W<sub>3</sub>Nb<sub>2</sub>C<sub>2</sub>N<sub>3</sub> (space group Pm), +3% (010) biaxial strain, out-of-plane dimension fixed
functional: TPSS
DOS within ~0.2 eV of E<sub>F</sub>: 0.172 states/eV per atom

W<sub>2</sub>O<sub>5</sub> (space group Cmmm)
functional: rev-vdW-DF2
DOS within ~0.2 eV of E<sub>F</sub>: 0.265 states/eV per atom